AlGa₂InAs₂P₂ in Pm, superlattice, 2/2 stacking by DFT (PBEsol) -> hole mass (harmonic mean over directions) 0.153 m_e
ferroelectric NbLiO₃ in R3c by DFT (PBE) (remark: doubtful) -> hole mass (harmonic mean over directions) 1.908 m_e
GaInCu₂O₄ in P3̄m1, superlattice, 1/1 stacking by RPBE+D3 (remark: doubtful) -> hole mass (harmonic mean over directions) 3.076 m_e
CdZnTe₂ in P4̄m2 by BLYP -> hole mass (harmonic mean over directions) 0.164 m_e